Calculated properties

At the DFT-r2SCAN level, the (0001) surface of MoPb₂ (P6₂22) (7.6 Å thick) shows a work function of 3.77 eV.

At the DFT-PBEsol level, the (100) surface of Au₃In (Pmmn) (9.4 Å thick) shows a work function of 4.84 eV.

At the DFT-PBEsol level, the (100) surface of ScPdZn (Cmcm) (8.5 Å thick) shows a work function of 4.07 eV.

At the PW91 level, the (110) surface of CoN (F-43m) (6.0 Å film) shows a work function of 5.13 eV.

According to PW91, the (112̄0) surface of HfTi₂ (P6̄m2) (9.3 Å thick) has a work function of 3.75 eV.

At the TPSS level, the (112̄0) surface of BiSb (R3m) (4.4 Å thick) (remark: doubtful) shows a work function of 4.26 eV.

At the DFT-PBE level, the (010) surface of Ti3MoN2 (Imm2) (8.4 Å film) shows a work function of 3.57 eV.

At the DFT-PBE level, the (11-20) surface of MnFeCo (P3m1) (4.8 Å film) (remark: doubtful) shows a work function of 4.51 eV.

At the DFT-PBE level, the (001) surface of FeB (Cmcm) (7.4 Å thick) shows a work function of 4.94 eV. In the lab, FeB (Pnma) shows a work function of 3.6 eV.

At the DFT-PBE level, a two-dimensional structure of NbSnS₄ shows a work function of 5.74 eV.

According to DFT-PBEsol, the (11-20) surface of ThAl2 (P6/mmm) (11.0 Å film) has a work function of 4.10 eV.

According to DFT-PBE, the (112̄0) surface of RhCo (P6̄m2) (6.6 Å thick) has a work function of 4.40 eV.

According to DFT-PBE, the (001) surface of HfCuGe (I4/mmm) (20.0 Å film) has a work function of 3.38 eV.

At the DFT (LDA) level, a two-dimensional structure of NbMoSe₄ (Cm) (number of layers: 1) shows a work function of 5.76 eV.

At the DFT-PBEsol level, the (100) surface of RuB2 (Pmmn) (7.1 Å film) shows a work function of 4.98 eV.

At the DFT-PBE level, the (112̄0) surface of Ni₂AuIn₂ (P3m1) (6.4 Å thick) shows a work function of 4.25 eV.

At the DFT-PBE level, the (110) surface of LiMg2Pt (Fm-3m) (4.5 Å film) shows a work function of 3.53 eV.

According to DFT-PBEsol, the (0001) surface of ReFe₃ (P6₃/mmc) (10.0 Å thick) (remark: doubtful) has a work function of 5.26 eV.

At the DFT-PBEsol level, a (010)-oriented film of WMo (approximately 9 Å thick, {110} in cubic notation, with ruthenium replacing the outermost molybdenum) shows a work function of 4.87 eV.

According to DFT-PBE, the (010) surface of V₂NbTa₂C₅ (Immm) (6.6 Å thick) has a work function of 3.71 eV.

According to DFT (LDA), a two-dimensional structure of TiS₂ (P3̄m1) (number of layers: 1) has a work function of 5.98 eV.

According to DFT-PBE, the (100) surface of TaAs2 (C2/m) (4.1 Å film) has a work function of 5.10 eV.

According to DFT-PBEsol, the (110) surface of CoCu₂Ti (P4mm) (4.3 Å thick) has a work function of 4.56 eV.

According to DFT-PBEsol, a (0001)-oriented film of La (thickness ≈ 12 Å, Y substituted for the outermost La) has a work function of 3.42 eV.